Calculated properties

EAM (force field) run on Mo5Ag in P2/m, (100) surface, 10.7 Å film finished: E_surf = 2.43 J/m²
DFT-r2SCAN run on ordered Hf0.25Ti0.75As0.5P0.5 in P3m1, (11-20) surface, 5.3 Å film finished: E_surf = 1.71 J/m²
EAM (force field) run on Co1 Cu5 Ni4 in C2/m, (110) surface, 10.1 Å film finished: E_surf = 1.86 J/m²
DFT-HSE06 run on S2 Sc3 Se1 in Immm, (100) surface, 3.7 Å film (remark: doubtful: it includes the strain energy of another functional's geometry) finished: E_surf = 0.91 J/m²
MEAM (force field) run on Ni7 Ti5 in P-3m1, (10-10) surface, 8.2 Å film finished: E_surf = 2.51 J/m²
MACE-MPA-0 (machine-learned potential) run on Au3 Pd8 in C2/m, (001) surface, 9.7 Å film finished: E_surf = 1.43 J/m²
DFT-r2SCAN run on Na3LuCl6 in R-3, (11-20) surface, 14.0 Å film (remark: doubtful: it includes the strain energy of another functional's geometry) finished: E_surf = 0.33 J/m²
DFT-r2SCAN run on C2 Sc2 V1 in C2/c, (010) surface, 14.5 Å film finished: E_surf = 2.21 J/m²